At the DFT (PBEsol) level, orthorhombic AuSiTiZn [Pmmm] (remark: without LO-TO splitting) shows a highest-frequency Γ mode without LO–TO splitting of 328 cm⁻¹.
According to DFT (PBEsol), tetragonal BiCe2O2 [I4/mmm] (remark: without LO-TO splitting) has a highest-frequency Γ mode without LO–TO splitting of 421 cm⁻¹.
At the PET-OMat-S+D3(BJ) (machine-learned potential) level, Zr3SSe5 [P3m1] (-1% biaxial strain in the (0001) plane) (remark: without LO-TO splitting) shows a highest-frequency Γ mode without LO–TO splitting of 325 cm⁻¹.
At the hybrid DFT (HSE06) level, cubic BCo3Zr [Pm-3m] (remark: without LO-TO splitting) shows a highest-frequency Γ mode without LO–TO splitting of 672 cm⁻¹.
Experiment gives unstrained Sn (β-Sn, I41/amd) a highest zone-centre phonon of 132.5 cm⁻¹ (Γ5 mode, neutron scattering). At the hybrid DFT (HSE06) level, beta-elemental tin (+1% strain applied along the [100] axis) (remark: without LO-TO splitting) shows a highest-frequency Γ mode without LO–TO splitting of 125 cm⁻¹.
At the hybrid DFT (HSE06) level, tetragonal Al2CuSc [P4/mmm] (remark: without LO-TO splitting) shows a highest-frequency Γ mode without LO–TO splitting of 355 cm⁻¹.
At the DFT (r2SCAN) level, In5PAs2Sb2 [R3m] (remark: without LO-TO splitting) shows a highest-frequency Γ mode without LO–TO splitting of 304 cm⁻¹.
According to hybrid DFT (HSE06), rhombohedral Cu3Mg2Zn [R-3m] (remark: without LO-TO splitting) has a highest-frequency Γ mode without LO–TO splitting of 285 cm⁻¹.